First-principles data

1. W2Co5Rh in Amm2: r2SCAN meta-GGA cell volume per atom 12 Å3/atom
2. CFO3Rb3 in R-3c: r2SCAN meta-GGA ⟨V_Bader⟩(Rb) 25.5 Å^3, ⟨V_Bader⟩(C) 3.9 Å^3, ⟨V_Bader⟩(O) 17.8 Å^3, ⟨V_Bader⟩(F) 16.1 Å^3
3. HoPm2Rb3Se6 in C2/m: r2SCAN+rVV10 density of states effective mass for electrons 1.3 m0, conduction-band effective DOS at 300 K 3.8e+19 cm^-3, energy separation to the next conduction band 0.31 eV, hole effective mass 0.74 m0, m*_DOS,h 1.4 m0, hole effective density of states (Nv) at 300 K 4.3e+19 cm^-3
4. Mo6Se8Tl in R-3: r2SCAN meta-GGA elastic stiffness constant C11 61.1 GPa, elastic stiffness constant C12 32.6 GPa, elastic stiffness constant C13 25.3 GPa, elastic stiffness constant C33 127 GPa, elastic stiffness constant C44 22.1 GPa, elastic stiffness constant C14 6.5 GPa